HSE06 gives N on O's site next to interstitial Cu in α-quartz SiO2 [P3221] (in its lowest form at each charge) (remark: not checked against measurements) a relaxation volume in charge state +1 with the Fermi level at the valence band maximum of 12.4 Å³ and a V_rel (q = +1, EF = CBM) of 29.3 Å³.
r2SCAN+rVV10 gives the etch step (*Ge)3GeF + HF(g) + H2O(g) → (*Ge)2GeF2 + *GeH + H2O(g) (HF breaking the Ge-Ge back bond, with H2O as the proton's relay) on Ge(111), with one H on each top Ge atom (1.25 nm² cell) a Δμz per cell (TS − initial surface, z pointing out of the surface) of 0.11 e Å, a Hirshfeld atomic charge q(F) of the reacting atom at the TS of -0.24 e, a Hirshfeld atomic charge q(O) of the reacting atom at the TS of -0.17 e and a change in outward dipole moment per cell after the reaction step and removal of any gaseous product, relative to the surface before the step of -0.12 e Å.
scalar-relativistic CCSD(T) gives an isolated pair of neutral As and Re atoms (lowest electronic state found, head-on collision, by centre-of-mass energy) (remark: not checked against measurements; lacks spin-orbit coupling, which matters here) a minimum approach distance at an energy of 1 eV of 1.824 Å, a minimum approach distance at an energy of 3 eV of 1.749 Å, a minimum approach distance at an energy of 10 eV of 1.605 Å, a minimum approach distance at an energy of 30 eV of 1.411 Å, a minimum approach distance at an energy of 100 eV of 1.144 Å and a minimum approach distance at an energy of 300 eV of 0.903 Å.
LAK on r2SCAN geometries predicts that an H atom (neighbours Zn at 1.67 Å (which has 3 O), In at 1.88 Å (4 O); nearest O at 2.71 and 2.73 Å) at interstitial H (charge -1; as H on metal; nearest metals Zn at 1.7 Å, In at 1.9 Å, Zn at 2.7 Å, Ga at 2.9 Å and Zn at 3.4 Å) in a-In–Ga–Zn–O with cation ratio In:Ga:Zn = 1:1:2 (remark: such values missed their lab check, which had only other elements; a learned potential made the glass; usually not the lowest form at this charge; includes a lasting rearrangement of the glass) has a ²H quadrupolar coupling constant (C_Q) of 0.063 MHz and a quadrupolar asymmetry of 0.25.
HSE06 gives an O vacancy with added N near the interface of amorphous HfO2 on amorphous In3GaZn2O8 (0.0 Å into the amorphous HfO2 from interface 2) (remark: one site in one model; includes a wider rearrangement of the stack; this method missed its lab check) an E(+4/+3) − EV, with EV of amorphous In3GaZn2O8 of 1.14 eV.
PBEsol predicts that bcc W bicrystal containing interstitial O at an asymmetric Σ75 boundary, (3 -4 0)∥(2 -11 10), misoriented by 52.2° (site ranked 15 of 117 from the most stable by a learned potential, 0.66 solute atoms per nm²) (remark: not checked against measurements) has an energy of segregation from the most favorable bulk W site (negative for exothermic segregation) of -2.52 eV.
HSE06-D3(BJ)//r2SCAN+rVV10 gives the reaction O-H* + InMe3 → O-InMe2* + CH4 (first ligand exchange) on hydroxylated MgO(111), with 13.1 bridging OH per nm² (0.91 nm² cell) (remark: not checked against measurements) an energy of adsorption of the unreacted species (exothermic taken as negative) of -1.34 eV, a ΔE_rxn (separated reactants → separated products) of -1.55 eV, an E(adsorbed products before desorption) − E(separated reactants) of -1.76 eV and a ΔE for desorption of the volatile product of 0.21 eV.
HSE06 predicts that the Va_C–N_C center in beta-SiC (in the lowest form on its migration path) (remark: a rival form or path lies close; not checked against measurements) has a lowest principal elastic dipole moment at charge +1 and EF = Ev (positive sign: defect expands the lattice) of -16.1 eV, an intermediate principal double-force moment of the defect (elastic dipole, positive = expansive), charge +1, Fermi level at the top of the valence band of -14.3 eV and a most positive principal value of the elastic dipole tensor for charge state +1, Fermi level pinned at the VBM (positive for an expansive defect) of 7.7 eV.
r2SCAN+rVV10 predicts that hydroxylated α-Al2O3(0001) with 15.3 bridge-bonded OH per nm², after HCl adsorption of 2.9 per nm² (1.37 nm² cell) has a valence-band maximum (VBM) of the upper half-slab on the absolute vacuum scale of -7.83 eV and a lowest unoccupied eigenvalue of the upper half of the slab, aligned to the vacuum level of -1.94 eV.
r2SCAN gives a Ga atom (bonded to 4 O; 2.76 Å from the defect) at interstitial H (charge -1; as H on metal; nearest metals Ga at 1.5 Å, Ga at 2.8 Å, Zn at 3.0 Å, Ga at 3.1 Å and Zn at 3.7 Å) in low-density a-InGaZnO4 (ρ = 5.24 g/cm³) (remark: such values missed their lab check; a learned potential made the glass; usually not the lowest form at this charge) a ⁷¹Ga quadrupolar coupling constant C_Q of 14.2 MHz and a quadrupolar asymmetry of 0.06.
rev-vdW-DF2 gives a CH3NCCH2 surface species on ScSi(010) with Sc and Si in the topmost layer (axis lengths c < a < b) (remark: this method missed its lab check on binding energies) a harmonic Gibbs free energy of adsorption at 10 Pa and 200 °C of -1.37 eV, a harmonic Gibbs free energy of adsorption at 10 Pa and 300 °C of -1.09 eV and a harmonic Gibbs free energy of adsorption at 10 Pa and 400 °C of -0.80 eV.
DD-RSH-CAM predicts that interstitial Al in 2H-MoS2 [P63/mmc] has a nearest-neighbour Al–S distance, charge state +3 of 2.39 Å and a nearest-neighbour Al–S distance, charge state +1 of 2.43 Å.
r2SCAN+rVV10 predicts that the reaction N-H* + Hf(OtBu)4 → N-Hf(OtBu)3* + tBuOH (Hf(OtBu)4 = tetrakis(tert-butoxo)hafnium) on AlN(0001), with NH2 on three in four of the top Al atoms and NH3 on the rest (1.00 nm² cell) (remark: crowded by its periodic images; the polar slab has an unscreened field) has a net Bader charge of the reacting Hf atom at the TS of 2.66 e and a net Bader charge of the reacting O atom at the TS of -1.22 e.
r2SCAN gives interstitial Cu at the Σ13 (510)[001] symmetric tilt grain boundary in diamond-cubic Si (most stable interstitial site, charge 0, one solute atom per 1.51 nm²) (remark: not checked against measurements) a segregation energy relative to an interstitial site in bulk Si (negative = favorable segregation) of -0.53 eV.
r2SCAN with half a core hole predicts that the mean spectrum of 8 random O atoms in Ga2O3 (amorphous) (defect-free, quenched sample 2, 1 eV broadening, energy scale calibrated to ZnO's measured peak) (remark: not checked against measurements; a learned potential made the glass) has an oxygen K-edge photoabsorption cross section at peak 1 of 2 of 1.07 Mb and a σ_peak (O K-edge, 2nd of 2 peaks) of 0.99 Mb.
transition-state theory on RPBE with r2SCAN+rVV10's prefactor predicts that a single Ru adatom on Cu(111) with Sn in a quarter of its top layer (remark: not checked against measurements; functionals disagree on its spin; the added element's arrangement is assumed; the prefactor is assumed, and may be tenfold off) has a rate per path of the adatom exchange mechanism with a surface-layer atom at 25 °C of 0.0086 s⁻¹, a rate per path of the adatom exchange mechanism with a surface-layer atom at 100 °C of 6.9 s⁻¹, a rate per path of the adatom exchange mechanism with a surface-layer atom at 250 °C of 14000 s⁻¹ and a rate per path of the adatom exchange mechanism with a surface-layer atom at 400 °C of 950000 s⁻¹.
r2SCAN + transition-state theory with r2SCAN vibrations predicts that the Al adatom on the C2/m CuAl(100) slab terminated by a plane of Al and Cu atoms (ideal cut, lowest-energy termination, cell with β = 125°) (remark: this method missed its lab check on pure metals' adatoms; this ideal face wouldn't be stable in equilibrium) has a log10[Dd (cm²/s)] along [0-10] at T = 300 °C of -4.9, a log10 of the surface diffusion coefficient for mass transport times layer thickness, δD_s in cm³/s, at 100 °C along [0-10] for the stoichiometric crystal of -19.2, a log10 of the surface diffusion coefficient for mass transport times layer thickness, δD_s in cm³/s, at 300 °C along [0-10] for the stoichiometric crystal of -15.8 and a log10 of the surface diffusion coefficient for mass transport times layer thickness, δD_s in cm³/s, at 400 °C along [0-10] for the stoichiometric crystal of -14.9.
r2SCAN predicts that a Ga atom (with a share of the trapped electrons; neighbours O at 1.86, 1.94 and 1.95 Å; nearest metal Ga at 2.53 Å; 1.42 Å from the defect) at an O vacancy holding one H (charge -1; as H on metal; the missing O was bonded to 3 Ga; nearest metals Ga at 1.4 Å, Ga at 1.6 Å, Ga at 2.2 Å, Ga at 3.4 Å and Zn at 3.4 Å) in Ga-Zn-O in the amorphous phase (Ga:Zn at. ratio 2:1) (remark: such values missed their lab check; a learned potential made the glass; metals trap two of the electrons, and in HSE06 such forms are almost never as stable as charge +1) has a ⁷¹Ga quadrupolar coupling constant C_Q of -23.9 MHz and a quadrupolar asymmetry of 0.60.
B2GP-PLYP-D3(BJ)//ωB97X-D3(BJ) predicts that gaseous Sc(OH) (name: hydroxoscandium) (remark: not checked against measurements; not a one-electron transition, so may not be a spectrum's first strong band) has a vertical IE of 6.28 eV.
rev-vdW-DF2 predicts that Ru_Si in MoSi2(112) (tetragonal phase, Si termination, depth 0.5 Å) (remark: metastable, as a structure with a displaced host atom lies lower) has a Ru height above the topmost atoms of the clean surface of -0.13 Å, a Ru off-centering distance of 0.36 Å, a closest ruthenium–silicon contact distance of 2.35 Å, a closest ruthenium–molybdenum contact distance of 2.71 Å, a Bader net atomic charge Q(Ru) of -0.68 e and a greatest distance moved by a host atom of 0.57 Å.
r2SCAN predicts that an O atom (bonded to 3 In and 1 Zn; 2.50 Å from the defect) at interstitial H (charge +1; as a hydroxyl; nearest metals In at 2.5 Å, In at 2.6 Å, In at 2.6 Å, In at 2.9 Å and In at 3.1 Å) in a-In–Ga–Zn–O with cation ratio In:Ga:Zn = 10:1:1 (remark: not checked against measurements; a learned potential made the glass; without the cell's charged background, about 0.2 eV higher per unit of positive charge; with the core hole its sign may differ) has an initial-state ΔBE(O 1s) vs. the O mean in the defect-free film of 0.04 eV and a change in the atom's initial-state O 1s binding energy on introducing the defect of -0.45 eV.
ωB97M-V/SMD//B3LYP-D4 with 12 explicit outer waters predicts that MoOF5²⁻ (aq) (octahedral, doublet) has a total outer-water charge (IAO) of -0.32 e.
optB88-vdW//r2SCAN+rVV10 predicts that bis(2,4-dimethylpentadienyl)ruthenium adsorbed on a full inhibitor layer of butanethiol (bound by BuSH → C4H9S* + ½ H2; 5.7 per nm²), less one molecule per cell, on clean ruthenium (0001) surface (1.57 nm² cell) (remark: not checked against measurements) has an adsorption energy for molecular (undissociated) adsorption, negative if favourable of -0.87 eV.
B2GP-PLYP-D3(BJ)//ωB97X-D3(BJ) gives the gas-phase dissociative ionization e⁻ + SiCpMe2 → SiMe2 + Cp⁺ + 2 e⁻ (remark: not checked against measurements) a thermochemical threshold at 0 K of 10.28 eV.
rev-vdW-DF2//r2SCAN+rVV10 predicts that the etch step *AuF2 + *F → AuF3(g) (the Au is an adatom, and takes F from the terrace) on Au(111) with 7.7×10¹⁴ cm⁻² F adsorbed on the terrace (1.16 nm² cell) (remark: not checked against measurements; a higher saddle may lie on the way; a lower path may exist) has a largest cumulative energy rise from any state to a later one on the reaction and desorption pathway of 1.77 eV.
optB88-vdW//rev-vdW-DF2 predicts that F atom adsorbed on the Si-terminated NbSi2(10-12) surface (remark: the same calculation in rev-vdW-DF2 missed its lab check on binding energies) has a harmonic Gibbs free energy of adsorption at 10 Pa and 200 °C of -4.10 eV, a harmonic Gibbs free energy of adsorption at 10 Pa and 300 °C of -3.88 eV and a harmonic Gibbs free energy of adsorption at 10 Pa and 400 °C of -3.67 eV.
r2SCAN on r2SCAN+rVV10 geometries gives a Cl atom (bonded to Mo, and to Rh of the surface) of intact adsorbed MoO2Cl2 on adsorbate-free Rh(111) (coverage 1.01 per nm²) (remark: at best metastable, as a reacted form is lower) a Bader atomic charge q(Cl) in the electronic ground state of -0.47 e, a final-state partial charge on Cl from Bader analysis, including the charge of the core hole of -0.02 e and a screening electrons gained by the adsorbate with the core hole (Bader count, which overstates charge transfer) of 0.66.
r2SCAN + transition-state theory with r2SCAN vibrations gives interstitial Si in CoSi [P213] (remark: this method missed its lab check on diffusion in compounds; its lowest form is Si on Co's site plus Co interstitial) a log10(D_defect / cm² s⁻¹) at 300 °C of -7.9.
r2SCAN+rVV10 predicts that the etch step *OH + *OH → *O + H2O(g) (H2O forming from OH and a neighbouring OH; once the site has reacted with 2 HCl) on bare amorphous HfO2 (1.19 nm² cell) (remark: not checked against measurements; one patch of a glass that a learned potential made; the initial surface may have a lower form) has a ΔE_rxn including desorption of the products of 2.15 eV and a ΔE_rxn (to adsorbed products) of 0.83 eV.
ωB97X-D3(BJ) gives gaseous SbMe2(iPr) (name: isopropyldimethylantimony) a min. Sb-C distance (centre to ligand) of 2.142 Å, a longest center-to-ligand Sb–C distance of 2.155 Å, a narrowest C–Sb–C angle of 94 degrees and a largest angle subtended at Sb by two C atoms of 95 degrees.
ωB97M-V//ωB97X-D3(BJ) gives dissociative electron ionisation of an isolated BCl2(NH2) molecule giving neutral BCl(NH2), Cl⁺ and 2 outgoing electrons (remark: not checked against measurements) a thermochemical threshold at 0 K of 18.25 eV.
r2SCAN + Landauer transport gives Si substituting for Cu at the (211) twin boundary in θ-CuAl2 (2.71 solute atoms per nm²) (remark: this method missed its lab check on pure metals' clean boundaries; may include another fault beside the boundary; may not be converged) an added area-specific resistance vs. the undoped boundary of 0.096 fΩ m², a resistance–area product (RA) of 1.01 fΩ m², an average probability of electron reflection of 49.0 % and an area-normalised Landauer conductance, G/A of 0.4852 ×10¹⁵ S/m².